Simulation summary

formula, space group, system, theory, remark, result
a-GaZnO (Ga:Zn = 2:1), -, nearest metal to an H on metal at an O vacancy holding two H (charge 0), r2SCAN ΔSCF, not checked against measurements; a learned potential made the glass, "Ga 2p BE shift vs. the defect-free film's Ga mean (average of 15 Ga sites) -0.09 eV; Ga 2p binding energy minus its mean value in the defect-free film (minimum over 15 Ga sites) -0.71 eV; Ga 2p BE shift vs. the defect-free film's Ga mean (highest of 15 sites occupied by Ga) 0.42 eV; Ga 2p binding energy shift scatter (1σ, 15 sites where the selected atom is Ga) 0.33 eV"
ScAl, Pm-3m, substitutional sodium impurity at the aluminum site (NaAl), r2SCAN, -, Na Bader charge 0.68 e; μ(Na) 0 Bohr magnetons; defect relaxation volume 10.4 Å³; minimum Na-Sc distance 2.95 angstrom; minimum Na-Al distance 3.33 angstrom
m-zirconia, -, "substitutional yttrium impurity at the zirconium site next to a substitutional hafnium impurity at the zirconium site (YZr–HfZr), charge +1, spin 1, about C1 symmetry, nucleus: O with 2 Zr at 2.01 to 2.14 Å and 1 Y at 2.17 Å, 2.83 Å from the atom with the most spin", r2SCAN on HSE06 geometries, in a test radical the isotropic part was over 25% off the all-electron value, isotropic ¹⁷O hyperfine constant A_iso -5.21 MHz; ¹⁷O anisotropic HFCC A_aniso (A∥ = A_iso + 2A_aniso) -4.14 MHz
uncovered (111) face of iridium, -, "band of the skeletal bend at CH bonded to two C and Ru (mixed with the antisymmetric Ru-C stretch of CH bonded to two C and Ru; the lower in wavenumber of 2 such; 2 modes per cell) at the reacting site after the step RuCp2 → Ru(C5H5)* + C5H5*, A_cell = 1.0 nm²", rev-vdW-DF2, not checked against measurements; the product may have lower forms, infrared band strength per cell for out-of-plane polarisation 0.1 km/mol
bare W(110), -, "band of the bend of CH bonded to two C and W (mixed with the C-C stretch of CH bonded to two C and W; the 4th highest in wavenumber of 7 such; 2 modes per cell) at the reacting site after the step aniline → NHPh* + H* (aniline dissociates at a bond to H), 1.1 nm² cell", rev-vdW-DF2, not checked against measurements; the product may have lower forms, infrared band strength per cell for out-of-plane polarisation 0.6 km/mol
wurtzite AlN, P63mc, "Ca on Al's site next to Sc on Al's site, charge 0, spin 1/2, about C1 symmetry, nucleus: Al with 4 N at 1.86 to 1.90 Å, 1.9 Å from the atom with the most spin", r2SCAN on HSE06 geometries, -, ²⁷Al C_Q 5.69 MHz; Voronoi spin population of the atom -0.006 electrons
diamond cubic silicon, -, "sulfur substitutional next to a platinum substitutional (SSi–PtSi), charge +1, spin 1/2, about C1 symmetry, nucleus: Si with 1 Pt at 2.33 Å and 3 Si at 2.34 to 2.41 Å, 2.33 Å from the atom with the most spin", r2SCAN on HSE06 geometries, the isotropic part lacks core polarization, ²⁹Si isotropic hf coupling (A_xx + A_yy + A_zz)/3 -35.6 MHz; ²⁹Si anisotropic hyperfine parameter b (with A∥ = a + 2b) -7.16 MHz
amorphous HfO2 with an unpassivated surface, -, "ligand transfer O* + CF4 → O-CF3* + F*, which hands F to a top Hf atom (originally bonded to 5 O), A = 1.19 nm² per surface cell", r2SCAN+rVV10, one patch of a glass that a learned potential made, "fluorine-hafnium distance in the transition-state geometry, for the bond that forms 2.02 angstrom; carbon-oxygen distance in the transition-state geometry, for the bond that forms 2.39 angstrom; C-F separation at the saddle point (bond broken in the reaction) 2.04 angstrom; lower bound on the imaginary frequency of the first-order saddle point 270 cm^-1"
cubic ZnS (F-43m) with Br on 3.12% of the S sites (8.0×10²⁰ cm⁻³), -, "periodic array of neutral dopants, at the undoped r2SCAN lattice, no spin-orbit coupling", LAK on r2SCAN geometries, the same calculation in HSE06 missed its lab check, "Burstein–Moss shift of the undoped host at the same electron concentration in the rigid-band approximation 1.041 eV; m*_opt (undoped host, rigid bands, same electron concentration) 0.462 m0; bare plasma energy for the same number of electrons in the rigid bands of the undoped host 1.54 eV"
amorphous InGaZnO4 generated with a cooling rate of 3 K/ps, -, "O atom (neighbours Ga at 1.81 Å (which has 4 O), In at 2.05 Å (5 O), In at 2.13 Å (6 O)), melt-quench model no. 7, without defects, 1 eV smearing, energy calibration from the experimental ZnO peak position", r2SCAN with half a core hole, not checked against measurements; a learned potential made the glass, "σ_peak (O K-edge absorption, 1st of 2 peaks) 1.28 Mb; X-ray absorption cross-section σ at the 2nd of 2 O K-edge peaks 1.06 Mb"
reaction Ru(tmm)(CO)3* → Ru(CH2C(CH)CH2)(CO)3* + H* on Ru(10-15) precovered with 2.4 tmm per nm², -, "1.69 nm² cell, tmm: trimethylenemethane", rev-vdW-DF2, "the barrier may be far too high, as the path may not begin at the reactant's lowest pose", "C-H bond length in the transition state (breaking bond) 1.59 angstrom; transition-state imaginary-mode wavenumber with immobile slab atoms, sign dropped 841 cm^-1; Bader charge on the adsorbate in the transition state (net) -1.68 e; ZPE(TS) − ZPE(reactant state) -0.23 eV"
interstitial hydrogen in amorphous indium gallium zinc oxide (In:Ga:Zn = 1:1:4), -, -, HSE06, "a learned potential made the glass; the activation energy is too high, to judge by measurements", "SD across samples of the long-range migration barrier (from the deepest site), charge +1 0.09 eV"
amorphous In-Ga oxide (In:Ga = 1:2), -, "O atom (neighbours Ga at 1.88 Å (which has 3 O), Ga at 1.88 Å (4 O), Ga at 1.92 Å (4 O); 2.52 Å from the defect) at an O vacancy holding one H (charge -1; as H on metal; the missing O was bonded to 3 Ga; nearest metals Ga at 1.6 Å, Ga at 2.1 Å, Ga at 2.9 Å, In at 3.1 Å and In at 3.4 Å)", LAK ΔSCF on r2SCAN geometries, "not checked against measurements; a learned potential made the glass; metals trap two of the electrons, and in HSE06 such forms are almost never as stable as charge +1; includes a lasting rearrangement of the glass; without the cell's charged background, about 0.2 eV higher per unit of positive charge", ΔE_B(O 1s) with respect to the pristine-film O average 0.51 eV
diamond-cubic germanium, -, "silicon substitutional next to a nitrogen substitutional (SiGe–NGe), at the measured lattice, charge 0, spin 1/2, about Cs symmetry, nucleus: Ge with 4 Ge at 2.45 Å, 4.0 Å from the atom with the most spin, mean of 2 alike", HSE06, -, Voronoi spin population of the atom 0.036 electrons; atomic s spin population ρ_s (PAW sphere) 0.004 electrons; N_p↑ − N_p↓ in the atom's PAW sphere 0.017 electrons; integrated d spin density inside the atomic PAW sphere 0.001 electrons
HfO2-on-SiO2 dielectric stack on the (001) surface of silicon, -, model's 18 Hf atoms bonded to six O in the amorphous HfO2 in a stack, PBEsol on HSE06 geometries, atoms' shifts narrowly missed their lab check; one small model of the interface; the frozen core made Hf's shifts 21% too large in test molecules, "average initial-state Hf 4f core-level shift relative to the mean binding energy inside the amorphous HfO2 -0.05 eV; lowest initial-state Hf 4f BE shift with respect to the average line position inside the a-HfO2 -0.41 eV; highest Hf 4f core-level BE shift excluding final-state effects, referenced to the mean line inside the amorphous HfO2 0.22 eV"
C_O point defect close to the interface of amorphous HfO2 on amorphous InGa3Zn2O8, -, 0.1 Å into the a-HfO2 from interface 1, HISS, one site in one model; one charge is only metastable; includes a wider rearrangement of the stack; the same calculation in HSE06 missed its lab check, "E_t − E_v (+6/+4), a-InGa3Zn2O8 4.10 eV; E_t − E_v (+1/0), a-InGa3Zn2O8 4.55 eV; E_t − E_v (0/-1), a-InGa3Zn2O8 4.34 eV"
palladium silicide, P-62m, "substitutional platinum impurity at the palladium site (PtPd), most stable of the symmetry-inequivalent sites, chemical-potential limits from the pure elements or the onset of spontaneous vacancies, other compounds neglected", optB86b-vdW on r2SCAN geometries, not checked against measurements, "defect formation energy of dissolved Pt, Pd-rich chemical potentials, bulk Pt reference -0.08 eV; defect formation energy of dissolved Pt, Si-rich chemical potentials, bulk Pt reference -1.09 eV"
HfSiO4, I41/amd, "F on O's site next to interstitial H, charge -1, spin 1/2, about C1 symmetry, nucleus: Hf with 7 O at 2.16 to 2.34 Å and 1 F at 2.26 Å, with the most spin", DD-PBE0 on HSE06 geometries, this charge is never the stable one, Voronoi spin population of the atom 0.609 electrons
a-InGaO (In:Ga = 1:1), -, "O atom (bonded to 2 In and 1 Ga; 3.81 Å from the defect) at interstitial H (charge -1; as H on metal; nearest metals Ga at 1.5 Å, Ga at 2.6 Å, Ga at 2.9 Å, In at 2.9 Å and Ga at 3.0 Å)", HSE06 on r2SCAN geometries, such values missed their lab check; a learned potential made the glass; usually not the lowest form at this charge; includes a lasting rearrangement of the glass, ¹⁷O NMR quadrupolar coupling parameter C_Q -4.69 MHz
wurtzite gallium nitride, -, "substitutional manganese impurity at the gallium site next to a substitutional fluorine impurity at the nitrogen site (MnGa–FN), charge +2, spin 2, about Cs symmetry, nucleus: Mn with 3 N at 1.90 to 1.92 Å and 1 F at 2.29 Å, part of the defect and with the most spin", PBEsol on HSE06 geometries, "transition-metal guests' couplings missed their lab check; the orbital term is left out, and may be large", ⁵⁵Mn isotropic hyperfine coupling constant 22.5 MHz; ⁵⁵Mn anisotropic hyperfine coupling b (A∥ = a + 2b) 21.2 MHz
Mn diffusion along the coincidence interface of Cu(111) with Ti(0001), -, "matched at 4:3 surface cells, rotated by 30°, Ti strained by -0.6% and -0.6%", PBEsol, the same calculation in r2SCAN missed its lab check; an idealized interface, E_seg relative to the most stable bulk Cu site (negative = bound) -0.11 eV
Hf–O bond cleavage in the hafnium silicate cluster model Hf(OSiH3)2(OH)–OSiH3 by HF with H3O⁺ in aqueous solution, -, "+3 explicit H2O, 1 M etchant in already associated form, alternative to the lowest route found, entering ligand binds the metal first", ωB97M-V/C-PCM//B3LYP-D4, "this method missed its lab check; the metal has fewer neighbors than in many solids, so may react far more easily than its film; the metal may hold too few waters; ωB97M-V's barriers on metals are below measured ones; forms with a further bridge, which can be much lower, were left out", Gibbs free energy barrier at 25 °C (largest rise from the reactants or any preceding minimum) 29.9 kJ/mol
CHOH adsorbed on Mo(110) precovered with 2.3 acac per nm², -, "1.75 nm² cell, acac: acetylacetonate", rev-vdW-DF2, the layer has a lower arrangement that the search missed, minimum adsorbate–surface C–Mo distance 2.17 angstrom; minimum adsorbate–surface H–Mo distance 2.12 angstrom; minimum adsorbate–surface O–Mo distance 2.35 angstrom; d(C–H) in the adsorbate 1.13 angstrom; d(C–O) in the adsorbate 1.45 angstrom; d(O–H) in the adsorbate 1.00 angstrom
OH-terminated α-Al2O3(1-102) with 4.1 terminal OH nm⁻² and 4.1 bridging OH nm⁻², -, "band of the O-H stretch of OH bonded to Al (4 modes per cell) at the reacting site before the step O-H* + HfCl4 → O-HfCl3* + HCl, A_cell = 1.2 nm²", rev-vdW-DF2, not checked against measurements, infrared band strength per cell for out-of-plane polarisation 61 km/mol
N_O point defect close to the interface of amorphous Al2O3 on amorphous InGa3Zn2O8, -, 6.3 Å into the a-InGa3Zn2O8 from interface 1, HISS, one site in one model; one charge is only metastable; includes a wider rearrangement of the stack; an unsure charge correction; its depth differs with its charge; the same calculation in HSE06 missed its lab check, "E_t − E_v (+3/+2), a-InGa3Zn2O8 4.94 eV"
"layered hexagonal Zn0.67Mg0.33O, held flat, with Zr substituted on 4.17% of cation sites and 4.17% of cation sites left vacant for charge compensation", -, "no applied stress, one SQS realization with cell contents Zn28Mg16Zr2O48", r2SCAN+rVV10, -, Zn effective coordination number 4.5; average first-shell bond length of Zn 2.030 angstrom; Mg effective coordination number 4.6; average first-shell bond length of Mg 2.022 angstrom; Zr effective coordination number 4.7; average first-shell bond length of Zr 2.026 angstrom
a-InZnO (In:Zn = 1:1), -, "In atom (neighbours O at 2.09, 2.15, 2.18, 2.23 and 2.55 Å; H at 1.82 Å; nearest metal Zn at 2.80 Å; 1.82 Å from the defect) at an O vacancy with one H 3.4 Å away (charge -1; as H on metal; the missing O was bonded to 3 In and 1 Zn; the metals nearest to the vacant site are Zn at 1.6 Å, In at 1.9 Å, In at 1.9 Å, In at 2.8 Å and In at 3.4 Å)", LAK ΔSCF on r2SCAN geometries, "not checked against measurements; a learned potential made the glass; it may ionize in a larger cell; metals trap two of the electrons, and in HSE06 such forms are almost never as stable as charge +1; without the cell's charged background, about 0.2 eV higher per unit of positive charge", ΔE_B(In 3d) with respect to the pristine-film In average -0.07 eV
zinc-blende GaAs, F-43m, "Si on Ga's site next to a vacancy of Ga, charge -2, Cs symmetry, local vibrational mode: the 2nd highest of 3", RPBE at r2SCAN's lattice, -, harmonic frequency calculated in the 64-atom host supercell with one k-point 358 cm^-1
amorphous-phase In2O3, -, "In atom (bonded to 6 O; 3.67 Å from the defect) at an O vacancy (charge 0; the missing O was bonded to 4 In; nearest metals In at 1.7 Å, In at 2.0 Å, In at 2.3 Å, In at 2.7 Å and In at 3.4 Å)", r2SCAN, not checked against measurements; a learned potential made the glass; with the core hole its sign may differ, In 1s XPS binding energy shift (initial-state approximation) referenced to the mean of all In sites in the defect-free film 0.07 eV; defect-induced initial-state shift in the In 1s binding energy of the same atom 0.16 eV
ZrF3 adsorbed on silicon-terminated ZrSi2(021) (lattice axes c < a < b), -, -, detailed balance with unit sticking on RPBE//rev-vdW-DF2, the same calculation in rev-vdW-DF2 missed its lab check on binding energies, "desorption rate constant at 200 °C, log10(k/s⁻¹) -2.9; desorption rate constant at 300 °C, log10(k/s⁻¹) 0.7; desorption rate constant at 400 °C, log10(k/s⁻¹) 3.2"
MoF6 on pristine hexagonal wurtzite ZnO(10-10), -, "undissociated, 0.75 molecules/nm²", HSE06-D3//r2SCAN+rVV10, "not checked against measurements; at best metastable, as a reacted form is lower in r2SCAN+rVV10; a bond of the surface opens", "adsorption energy, defined as E(adsorbate/surface) − E(surface) − E(free adsorbate) -2.17 eV"
amorphous In-Ga-Zn oxide (In:Ga:Zn = 3:1:2), -, "In atom (neighbours O at 2.14, 2.23, 2.24, 2.24 and 2.42 Å; H at 1.81 Å; nearest metal Zn at 3.01 Å; 1.8 Å from the defect) at an O vacancy with one H 2.1 Å away (charge -1; as H on metal; the missing O was bonded to 3 In; the metals nearest to the vacant site are In at 1.8 Å, In at 2.1 Å, In at 2.5 Å, In at 3.7 Å and In at 3.7 Å)", r2SCAN, "not checked against measurements; a learned potential made the glass; the structure isn't a minimum in HSE06; it may ionize in a larger cell; metals trap two of the electrons, and in HSE06 such forms are almost never as stable as charge +1; without the cell's charged background, about 0.2 eV higher per unit of positive charge; with the core hole its sign may differ", In 1s XPS binding energy shift (initial-state approximation) referenced to the mean of all In sites in the defect-free film 0.04 eV; defect-induced initial-state shift in the In 1s binding energy of the same atom 0.13 eV